Computed values

Ta (space group Im-3m), W on Ta's site at the 1/2⟨111⟩ edge dislocation, Burgers vector 1/2⟨111⟩, line along ⟨112⟩, glide plane (110), one defect per 8.0 Å of line by GGA-PBEsol (remark: the same calculation in r2SCAN missed its lab check) → E_b to the dislocation, positive if attractive 0.06 eV
a-GaZnO (Ga:Zn = 1:5), O atom (neighbours Ga at 1.85 Å (which has 4 O), Zn at 1.88 Å (4 O), Zn at 1.91 Å (4 O)), defect-free, melt-quenched sample 2 by HSE06 ΔSCF on r²SCAN geometries (remark: not checked against measurements; a learned potential made the glass) → ΔBE(O 1s) relative to the O mean in the defect-free film -0.04 eV
wurtzite CoO(0001) with 5.7 bridging OH per nm² (a model of cobalt's native oxide), MoCl5 adsorbed on a full inhibitor layer of acetic acid (bound by AcOH + OH* → C2H3O2* + H2O; 5.7 per nm²), less one molecule per cell,, 1.40 nm² cell by transition-state theory on HSE06-D3(BJ)//r²SCAN+rVV10 (remark: not checked against measurements; it binds more strongly between the inhibitors; with estimated vibrations) → Arrhenius activation energy of molecular desorption at 400 °C 0.65 eV, lg(k_des/s⁻¹), molecular desorption, T = 250 °C 10.8, lg(k_des/s⁻¹), molecular desorption, T = 400 °C 12.2, lg(k_des/s⁻¹), molecular desorption, T = 550 °C 13.1
(101) surface of α-cristobalite SiO2 with 4.9 Q³ silanols/nm², band of the bend of OH bonded to Si (the 3rd highest in wavenumber of 3 such; 3 modes per cell) at the reacting site before the step Hf-O-H* + HfCl4 → Hf-O-HfCl3* + HCl (earlier: HfCl4 binds at O-H and loses Cl as HCl, then H2O replaces the grafted group's Cl with OH, releasing HCl (three times)), 1.6 nm² per periodic cell by GGA-PBEsol (remark: not checked against measurements; less sure, as it couples to atoms that were held) → surface-normal component of the infrared intensity per cell 110 km/mol